{"compound": "Fe2Ga3", "space_group": "P-3m1", "method": "r²SCAN", "nearest neighbours (Fe–Ga) [Å]": 2.42}
{"compound": "FrTcF6", "space_group": "R-3m", "method": "r²SCAN", "nearest neighbours (Tc–F) [Å]": 1.88, "nearest neighbours (Fr–F) [Å]": 3.18}
{"compound": "Hf3Na4PuS8", "space_group": "R-3m", "method": "r²SCAN", "nearest neighbours (Hf–S) [Å]": 2.60, "nearest neighbours (Pu–S) [Å]": 2.74, "nearest neighbours (Na–S) [Å]": 2.75}
{"compound": "YAuSnTe3", "space_group": "Cmcm", "method": "r2SCAN+rVV10", "nearest neighbours (Au–Te) [Å]": 2.77, "nearest neighbours (Y–Te) [Å]": 3.10, "nearest neighbours (Sn–Te) [Å]": 3.21}
{"compound": "CeTlZn", "space_group": "P6_3/mmc", "method": "r²SCAN", "nearest neighbours (Zn–Tl) [Å]": 2.75, "nearest neighbours (Ce–Zn) [Å]": 3.35}
{"compound": "C12H24Br2CaN6O7", "space_group": "C2", "method": "r2SCAN+rVV10", "nearest neighbours (O–H) [Å]": 0.97, "nearest neighbours (N–H) [Å]": 1.01, "nearest neighbours (C–H) [Å]": 1.08, "nearest neighbours (C–O) [Å]": 1.25, "nearest neighbours (C–N) [Å]": 1.32, "nearest neighbours (C–C) [Å]": 1.37}
{"compound": "C4H14F4N2O2V", "space_group": "P-1", "method": "r2SCAN+rVV10", "nearest neighbours (H–O) [Å]": 0.97, "nearest neighbours (N–H) [Å]": 1.03, "nearest neighbours (H–C) [Å]": 1.09, "nearest neighbours (H–F) [Å]": 1.57, "nearest neighbours (V–O) [Å]": 1.62}
{"compound": "CsF8NpRb2", "space_group": "I-4m2", "method": "r2SCAN+U", "nearest neighbours (Np–F) [Å]": 2.19, "nearest neighbours (Rb–F) [Å]": 2.88, "nearest neighbours (Cs–F) [Å]": 2.93}
{"compound": "K4AuICl2", "space_group": "P2/m", "method": "r2SCAN+rVV10", "nearest neighbours (K–Cl) [Å]": 3.13, "nearest neighbours (K–Au) [Å]": 3.34, "nearest neighbours (K–I) [Å]": 3.40}
{"compound": "C6H16Ag2Br4N2", "space_group": "P2_1/c", "method": "r2SCAN+rVV10", "nearest neighbours (N–H) [Å]": 1.03, "nearest neighbours (C–H) [Å]": 1.09, "nearest neighbours (H–Br) [Å]": 2.33, "nearest neighbours (Ag–Br) [Å]": 2.68}
{"compound": "Fe6InLa12", "space_group": "Im-3", "method": "r²SCAN", "nearest neighbours (Fe–Fe) [Å]": 2.23, "nearest neighbours (La–Fe) [Å]": 2.90, "nearest neighbours (La–In) [Å]": 3.69}
{"compound": "Ba2Bi3In2", "space_group": "C2/m", "method": "r2SCAN+rVV10", "nearest neighbours (In–Bi) [Å]": 2.96, "nearest neighbours (Ba–Bi) [Å]": 3.58}
{"compound": "AgNO3", "space_group": "P21212", "method": "r²SCAN", "nearest neighbours (N–O) [Å]": 1.26, "nearest neighbours (Ag–O) [Å]": 2.39}
{"compound": "Ca3Cu7Si4", "space_group": "C2/m", "method": "r²SCAN", "nearest neighbours (Cu–Si) [Å]": 2.36, "nearest neighbours (Ca–Cu) [Å]": 2.93}
{"compound": "ordered Sr0.75Ca0.25", "space_group": "Pm-3m", "method": "r²SCAN", "nearest neighbours (Sr–Ca) [Å]": 4.22, "nearest neighbours (Sr–Sr) [Å]": 4.22}
{"compound": "HSr9Tl4", "space_group": "I4/m", "method": "r²SCAN", "nearest neighbours (Sr–H) [Å]": 2.83, "nearest neighbours (Sr–Tl) [Å]": 3.34}